Calculated properties

According to r2SCAN with semicore states, the 18 In atoms in a-In-Zn-O (cation ratio In:Zn = 1:3) (defect-free, melt-quenched sample 3) (remark: such values missed their lab check, which had only other elements; a learned potential made the glass) has a ¹¹⁵In C_Q magnitude averaged over all sites of 202 MHz, an average magnitude of C_Q(¹¹⁵In) for the 10 In atoms bonded to 5 O of 200 MHz and an average magnitude of C_Q(¹¹⁵In) for the 8 In atoms bonded to 6 O of 204 MHz.
According to RPBE//r2SCAN+rVV10, the ligand transfer O* + NbF5 → O-NbF4* + F*, which hands F to a top Al atom (originally bonded to 3 O) on α-Al2O3 (0001), clean surface (1.37 nm² surface cell) (remark: not checked against measurements) has an adsorption energy before reaction (negative if bound) of -2.50 eV and a ΔE_rxn (separated reactants → product) of -2.84 eV.
At the r2SCAN on r2SCAN+rVV10 geometries level, a surface O atom (bonded to H and Si, and to Hf of the adsorbate; 0.3 Å below the adsorbate-free surface's top heavy atom) beside intact adsorbed HfCl4 on dried amorphous SiO2, with strained, exposed Si and 1.4 free OH per nm² (coverage 0.69 per nm²) (remark: one small patch, and a learned potential made the glass; the surface is metastable, as it has a lower form; at best metastable, as a reacted form is lower) shows a ground-state QTAIM charge of O of -1.48 e and a final-state Bader charge of O, including the core-hole charge of -0.95 e.
According to PBE0-D3(BJ), the gas-phase reaction WCl3 → WCl2 + Cl (remark: a ground state's spin is unsure) has a bond dissociation enthalpy, ΔH_298 of 428.2 kJ/mol and a ΔS_rxn at 298 K and 1 bar of 135 J/(mol K).
According to ωB97M-V//ωB97X-D3(BJ), the gas-phase dissociative electron attachment e⁻ + AuMe(CNMe) → Au(CNMe) + CH3⁻ (CNMe: methyl isocyanide) (remark: not checked against measurements) has a 0 K thermochemical threshold energy of 3.43 eV.
At the DFT (r2SCAN) level, an H atom (of a hydroxyl; nearest O at 0.993 and 1.68 Å; its O has Ga at 1.96 Å (which has 5 O), In at 2.26 Å (6 O)) at interstitial H (charge -1; as a hydroxyl; nearest metals Ga at 2.6 Å, In at 2.7 Å, In at 2.8 Å, In at 2.9 Å and Zn at 2.9 Å) in a-InGaZnO (In:Ga:Zn = 1:4:1) (remark: such values missed their lab check, which had only other elements; a learned potential made the glass; metals trap two of the electrons, and in HSE06 such forms are almost never as stable as charge +1; includes a lasting rearrangement of the glass) shows a NQCC C_Q for ²H of 0.205 MHz and an EFG tensor asymmetry of 0.04.
According to PBEsol + defect scattering theory, an Al_Sc center in AlSc (space group Pm-3m) (remark: not checked against measurements; may not be converged with the cell's size) has a dρ_0/dc (c → 0) of 7.58 μΩ cm per at.%.
According to ωB97X-D3(BJ), the gas-phase oxidative addition Rh(C2H4)(acac) + H2O → RhH(C2H4)(acac)(OH) (acac: acetylacetonate) (remark: a species has a lower, rearranged form) has an interatomic distance of the former O–H bond in the product of 2.66 Å, a product Mayer bond order for the broken oxygen–hydrogen bond of 0.00, a Rh-O distance in the product (new bond) of 1.93 Å, a Mayer bond order between the newly bonded Rh and O atoms in the product of 0.93, a Rh-H distance in the product (new bond) of 1.49 Å and a Mayer bond order between the newly bonded Rh and H atoms in the product of 0.95.